{"formula": "Ir", "sg": "Fm-3m", "case": "argon interstitial migration, argon pressure of 1 bar, dilute limit assumed, ignoring compound formation", "xc": "r2SCAN+rVV10 + harmonic transition-state theory on rescaled r2SCAN geometries and vibrations", "remark": "not checked against measurements; the small cell strains the interstitial, raising its energy; the small cell strains the saddle, raising its energy", "log₁₀ of the permeability Φ (atoms m⁻¹ s⁻¹) at 100 °C": -212.8, "log₁₀ of the permeability Φ (atoms m⁻¹ s⁻¹) at 400 °C": -111.0, "log₁₀ of the permeability Φ (atoms m⁻¹ s⁻¹) at 800 °C": -63.8}
{"formula": "Ta2C", "sg": "P-3m1", "case": "Cl migration by the interstitial mechanism, at rest Cl takes a site of C and pushes that atom out, in the fastest direction, within the (001) plane, under 1 bar each of HCl and H2, as if the solution stayed dilute and no compound formed", "xc": "RPBE + harmonic transition-state theory on rescaled r2SCAN geometries and vibrations", "remark": "not checked against measurements; the lowest interstitial has a host atom off its site, which may take a high barrier to reach; in the undisturbed crystal it would dissolve less, bind to vacancies more strongly and perhaps move faster; one saddle of the network is mostly a move of host atoms, with an assumed prefactor; one hop wasn't confirmed by a DFT saddle, so a barrier may be higher; reaching this path from the most stable site may cost more", "log₁₀ of the permeability Φ (atoms m⁻¹ s⁻¹) at 100 °C": -90.8, "log₁₀ of the permeability Φ (atoms m⁻¹ s⁻¹) at 400 °C": -42.9, "log₁₀ of the permeability Φ (atoms m⁻¹ s⁻¹) at 800 °C": -20.7}
{"formula": "NbSi₂", "sg": "P6₂22", "case": "phosphorus interstitial migration, P kicks out Si and occupies its site en route, parallel to [001], the direction of fastest transport, in 1 bar PH₃ + 1 bar H₂, dilute-solution approximation, ignoring compound precipitation", "xc": "r2SCAN + harmonic transition-state theory", "remark": "not checked against measurements; one saddle of the network is mostly a move of host atoms, with an assumed prefactor", "log₁₀ of the permeability Φ (atoms m⁻¹ s⁻¹) at 100 °C": -28.0, "log₁₀ of the permeability Φ (atoms m⁻¹ s⁻¹) at 400 °C": -5.6, "log₁₀ of the permeability Φ (atoms m⁻¹ s⁻¹) at 800 °C": 5.0}
{"formula": "MoN", "sg": "Pnma", "case": "Br migration by the interstitial mechanism, at rest Br takes a site of N and pushes that atom out, in the fastest direction, along [010], under 1 bar each of HBr and H2, as if the solution stayed dilute and no compound formed", "xc": "PBEsol + harmonic transition-state theory on rescaled r2SCAN geometries and vibrations", "remark": "not checked against measurements; the defect's cell may have distorted, which slightly raises its energy; the small cell strains the interstitial, raising its energy; the small cell strains the saddle, raising its energy; the barrier along one axis is at rougher settings; one hop wasn't confirmed by a DFT saddle, so a barrier may be higher; a lower path may have been missed", "log₁₀ of the permeability Φ (atoms m⁻¹ s⁻¹) at 100 °C": -165.7, "log₁₀ of the permeability Φ (atoms m⁻¹ s⁻¹) at 400 °C": -84.6, "log₁₀ of the permeability Φ (atoms m⁻¹ s⁻¹) at 800 °C": -47.0}
{"formula": "TaC", "sg": "Fm-3m", "case": "I migration by the interstitial mechanism, at rest I takes a site of C and pushes that atom out, under 1 bar of I2, as if the solution stayed dilute and no compound formed", "xc": "PBEsol + harmonic transition-state theory on rescaled r2SCAN geometries and vibrations", "remark": "not checked against measurements; the small cell strains the interstitial, raising its energy; the small cell strains the saddle, raising its energy; a lower path may have been missed", "log₁₀ of the permeability Φ (atoms m⁻¹ s⁻¹) at 100 °C": -240.7, "log₁₀ of the permeability Φ (atoms m⁻¹ s⁻¹) at 400 °C": -125.7, "log₁₀ of the permeability Φ (atoms m⁻¹ s⁻¹) at 800 °C": -72.3}
{"formula": "N₅Ta₄", "sg": "I4/m", "case": "oxygen interstitial migration, along [001], the fastest diffusion direction, p(H₂O) = p(H₂) = 1 bar, assuming a dilute solution and no compound formation", "xc": "r2SCAN+rVV10 + harmonic transition-state theory on rescaled r2SCAN geometries and vibrations", "remark": "not checked against measurements", "log₁₀ of the permeability Φ (atoms m⁻¹ s⁻¹) at 100 °C": -46.2, "log₁₀ of the permeability Φ (atoms m⁻¹ s⁻¹) at 400 °C": -16.6, "log₁₀ of the permeability Φ (atoms m⁻¹ s⁻¹) at 800 °C": -2.8}
{"formula": "Ni2Al3", "sg": "P-3m1", "case": "He migration by the interstitial mechanism, in the fastest direction, within the (001) plane, under 1 bar of He, as if the solution stayed dilute and no compound formed", "xc": "PBEsol + harmonic transition-state theory on rescaled r2SCAN geometries and vibrations", "remark": "not checked against measurements", "log₁₀ of the permeability Φ (atoms m⁻¹ s⁻¹) at 100 °C": -36.1, "log₁₀ of the permeability Φ (atoms m⁻¹ s⁻¹) at 400 °C": -12.5, "log₁₀ of the permeability Φ (atoms m⁻¹ s⁻¹) at 800 °C": -1.5}
{"formula": "WC", "sg": "P-6m2", "case": "Cl migration by the interstitial mechanism, at rest Cl takes a site of C and pushes that atom out, in the fastest direction, nearly isotropic, under 1 bar each of HCl and H2, as if the solution stayed dilute and no compound formed", "xc": "PBEsol + harmonic transition-state theory on rescaled r2SCAN geometries and vibrations", "remark": "not checked against measurements; the small cell strains the interstitial, raising its energy; the small cell strains the saddle, raising its energy; a lower path may have been missed", "log₁₀ of the permeability Φ (atoms m⁻¹ s⁻¹) at 100 °C": -169.9, "log₁₀ of the permeability Φ (atoms m⁻¹ s⁻¹) at 400 °C": -86.5, "log₁₀ of the permeability Φ (atoms m⁻¹ s⁻¹) at 800 °C": -47.7}
{"formula": "Ti2CN", "sg": "I41/amd", "case": "B migration by the interstitial mechanism, in the fastest direction, within the (001) plane, under 1 bar each of B2H6 and H2, as if the solution stayed dilute and no compound formed", "xc": "r2SCAN+rVV10 + harmonic transition-state theory on rescaled r2SCAN geometries and vibrations", "remark": "not checked against measurements", "log₁₀ of the permeability Φ (atoms m⁻¹ s⁻¹) at 100 °C": -37.2, "log₁₀ of the permeability Φ (atoms m⁻¹ s⁻¹) at 400 °C": -8.4, "log₁₀ of the permeability Φ (atoms m⁻¹ s⁻¹) at 800 °C": 5.0}
{"formula": "AlOs", "sg": "Pm-3m", "case": "helium interstitial migration, helium pressure of 1 bar, dilute limit assumed, ignoring compound formation", "xc": "r2SCAN + harmonic transition-state theory", "remark": "not checked against measurements", "log₁₀ of the permeability Φ (atoms m⁻¹ s⁻¹) at 100 °C": -60.4, "log₁₀ of the permeability Φ (atoms m⁻¹ s⁻¹) at 400 °C": -26.1, "log₁₀ of the permeability Φ (atoms m⁻¹ s⁻¹) at 800 °C": -10.2}
{"formula": "Al₂Au", "sg": "Fm-3m", "case": "sulfur interstitial migration, S replacing Au at rest, the Au atom kicked out, gas reference S₂ at 1 bar, dilute, no compounds formed", "xc": "RPBE + harmonic transition-state theory on rescaled r2SCAN geometries and vibrations", "remark": "not checked against measurements; the lowest interstitial has a host atom off its site, which may take a high barrier to reach; in the undisturbed crystal it would dissolve less, bind to vacancies more strongly and perhaps move faster", "log₁₀ of the permeability Φ (atoms m⁻¹ s⁻¹) at 100 °C": -8.2, "log₁₀ of the permeability Φ (atoms m⁻¹ s⁻¹) at 400 °C": 3.8, "log₁₀ of the permeability Φ (atoms m⁻¹ s⁻¹) at 800 °C": 9.5}
{"formula": "Co", "sg": "Fm-3m", "case": "phosphorus interstitial migration, ferromagnetic host exposed to P2 at 1 bar, treated as a dilute solid solution with no compound phases", "xc": "RPBE + harmonic transition-state theory", "remark": "not checked against measurements", "log₁₀ of the permeability Φ (atoms m⁻¹ s⁻¹) at 100 °C": -4.5, "log₁₀ of the permeability Φ (atoms m⁻¹ s⁻¹) at 400 °C": 5.7, "log₁₀ of the permeability Φ (atoms m⁻¹ s⁻¹) at 800 °C": 10.5}